r2SCAN meta-GGA run on Ta3Re in Pm-3n finished: density ρ = 17.56 g cm⁻³, energy relative to competing phases = 77 meV/atom, E_coh per atom = 8.08 eV atom⁻¹, N(EF) = 0.75 per eV per atom
r2SCAN meta-GGA run on Ba2Cu2ThO6 in I4/mmm finished: net magnetic moment μ = 0.00 Bohr magnetons per atom
DFT (PBE) run on Mo4GaTe4Se4 in F-43m finished: maximum local moment m_max = 0.17 μB, magnetic polarization J = 0.04 T, abs(P(EF)) = 84 %, E(lowest non-FM order) − E(FM) = 5 meV per magnetic atom
r2SCAN meta-GGA run on EuSr3O4 in Cmmm finished: formation enthalpy = -2.97 eV atom⁻¹
HSE06 hybrid DFT run on NiBa2C2Te in P2/c finished: calculated direct band gap = 1.16 eV
r²SCAN+rVV10 run on KPO2F2 in I4_1 finished: formation enthalpy = -2.71 eV atom⁻¹
diffusion Monte Carlo on cohesion (with LDA's fixed nodes) run on AlAsO4 in I4_1md finished: E_coh (DMC) = 5.12 eV atom⁻¹
DFT (PBE) run on Co2S3 in R-3c finished: density ρ = 5.06 g cm⁻³, energy relative to competing phases = 2 meV/atom, E_coh per atom = 4.27 eV atom⁻¹, N(EF) = 0.15 per eV per atom [lab value: Co2S3 (phase not stated): density = 4.8 g/cm³ (cubic crystals)]
r²SCAN+U run on ScMnBa2O5 in Pmc2_1 finished: E(lowest non-FM order) − E(FM) = -10 meV per magnetic atom
r²SCAN+U run on Tc2NiO8 in P-3m1 finished: density ρ = 3.67 g cm⁻³
r²SCAN+D3 run on Cu6SI4 in P3m1 finished: net magnetic moment μ = 0.00 Bohr magnetons per atom
r2SCAN meta-GGA run on Cr3Ga in Pm-3n finished: incompressibility = 92 GPa
r2SCAN meta-GGA run on U3BC3 in Cmcm finished: maximum local moment m_max = 1.39 μB, magnetic polarization J = 0.00 T, abs(P(EF)) = 0.0 %
DFT (PBE) run on FeCuRb2O4 in I-4 finished: E(lowest non-FM order) − E(FM) = 52.3 meV per magnetic atom
r2SCAN meta-GGA run on monoclinic TaRbO3 finished: shear modulus μ = 29 GPa, E-modulus = 78 GPa
HSE06 hybrid DFT run on Zr2HfSe4S2 in C2/m finished: calculated band gap Eg = 1.14 eV
r2SCAN meta-GGA run on IrOsY in Imma finished: incompressibility = 217 GPa
r²SCAN+rVV10 run on Pb2P2Se6 in P2_1/c finished: net magnetic moment μ = 0.00 Bohr magnetons per atom
r²SCAN+U+rVV10 run on SrMn2O4 in Ama2 finished: maximum local moment m_max = 3.29 μB, magnetic polarization J = 0.00 T, E(lowest non-FM order) − E(FM) = -19 meV per magnetic atom
r2SCAN meta-GGA run on GdHS in P6_3/mmc finished: calculated direct band gap = 2.32 eV
r2SCAN meta-GGA run on GdOCl in P4/nmm finished: V/N = 17.4 Å³ per atom
r²SCAN+U run on Al2IrEu in Cmcm finished: energy of the trivalent state relative to the divalent state = 0.40 eV per ion, (V_divalent − V_trivalent)/V_divalent = 8.7 %
r²SCAN+U+rVV10 run on FeLiK2Cl6 in P2_1/c finished: V/N = 23.4 Å³ per atom
r2SCAN meta-GGA run on Ag2BaO4 in I4_1/a finished: density ρ = 6.55 g cm⁻³, energy relative to competing phases = -90 meV/atom, E_coh per atom = 3.81 eV atom⁻¹
r²SCAN+U run on ScFeSi2O7 in C2 finished: density ρ = 3.67 g cm⁻³, energy relative to competing phases = 26 meV/atom
DFT (PBE) run on B2 RhTi in Pm-3m finished: density ρ = 8.33 g cm⁻³, energy relative to competing phases = 26 meV/atom, E_coh per atom = 6.23 eV atom⁻¹, N(EF) = 1.48 per eV per atom [lab value: RhTi (phase not stated): density = 8.31 g/cm³]
DFT (PBE) run on ZnZrF6 in R-3 finished: V/N = 16.6 Å³ per atom
r2SCAN meta-GGA run on Mn3CaC4 in P-43m finished: V/N = 12.7 Å³ per atom
r2SCAN meta-GGA run on HgGeTeO6 in P312 finished: V/N = 12.4 Å³ per atom
r²SCAN+rVV10 run on DyB3O6 in P1 finished: energy relative to competing phases = 87 meV/atom
r2SCAN meta-GGA run on FeMnCuSe3 in C222 finished: density ρ = 5.03 g cm⁻³, energy relative to competing phases = 54 meV/atom, E_coh per atom = 3.75 eV atom⁻¹
HSE06 hybrid DFT run on BiAgTl2F6 in P2_1/c finished: calculated direct band gap = 4.13 eV